Computed values

[HSE06 hybrid DFT] In vacancy near the interface of Al2O3 on In-terminated InP(001), 9.4 Å into the InP from interface 2, the lower cation-terminated (001) face of InP against Al2O3, at a site bonded to 4 P (remark: one site in one model; a metastable level; the defect moves or rebonds away from this site; this method missed its lab check): E(+1/0) − E_V, with E_V of InP = 1.23 eV, E_c − E(+1/0), InP = 0.09 eV, E_t − E_v (+1/0), a-Al2O3 = 2.46 eV, conduction band minimum of amorphous Al2O3 minus the (+1/0) charge transition level = 2.98 eV, E(0/-1) − E_V, with E_V of InP = 1.30 eV, E_c − E(0/-1), InP = 0.02 eV